{"formula": "Si15AsF64", "sg": "P-43m", "xc": "rev-vdW-DF2", "mean atomic volume [Å³ per atom]": 16.2}
{"formula": "Ag3 Al8 Cu4 Te16 Tl1", "sg": "P1, no. 1", "case": "non-spin-polarized", "xc": "HSEsol", "mean atomic volume [Å³ per atom]": 28.7}
{"formula": "Au1 Ba1 La1 S3", "sg": "Cmcm, no. 63", "xc": "r²SCAN+rVV10", "mean atomic volume [Å³ per atom]": 25.6}
{"formula": "CoAu2O5", "sg": "P-1", "xc": "r2SCAN", "mean atomic volume [Å³ per atom]": 14.2}
{"formula": "Al2 O6 Ru1", "sg": "P42/mnm, no. 136", "xc": "r2SCAN", "mean atomic volume [Å³ per atom]": 9.4}
{"formula": "B6 Rb1", "sg": "Pm-3m, no. 221", "xc": "r2SCAN", "mean atomic volume [Å³ per atom]": 11.1}
{"formula": "Cd11 Hg12 O24 V1", "sg": "C2/m, no. 12", "xc": "r²SCANh", "mean atomic volume [Å³ per atom]": 16.0}
{"formula": "In1 S6 Sc3", "sg": "R3, no. 146", "xc": "r²SCANh", "mean atomic volume [Å³ per atom]": 21.4}